DFT results

Formula, Symmetry, Functional, Remark, Energy of mixing from Cd2SSe and Cd2STe in the P3m1 structure [meV/atom]
Cd4S2TeSe, Pm, PBEsol+D3(BJ), doubtful: it includes the strain energy of another functional's geometry, 1.792